Simulation summary

| Formula | Method | Remark | E_TS − E_IS, with the adsorbed reactant as initial state [eV] |
|---|---|---|---|
| step with initial state cyclo[C(CH₂CH₃)(O)CHCHCHCH]* and final state CH₃CH₂C(O)CHCHCHCH* on Mo (110) | rev-vdW-DF2 | this method missed its lab check | 0.62 |
| the reaction CH2C(C)CH* → CH2CC* + CH* on Ru(0001) | optB88-vdW//rev-vdW-DF2 | the same calculation in rev-vdW-DF2 missed its lab check | 0.77 |